First-principles data

| crystal | case | theory | remark | axial ⁴⁷Ti hyperfine coupling b (A∥ = a + 2b) [MHz] |
|---|---|---|---|---|
| rutile titanium dioxide | point defect Tc_Ti, charge -1, spin 1, about D2h symmetry, nucleus: Ti with 6 O at 1.86 to 2.05 Å, 2.84 Å from the atom with the most spin, mean of 2 alike | PBEsol on HSE06 geometries | hardly checked against measurements for such a metal; the orbital term is left out, and may be large | 0.28 |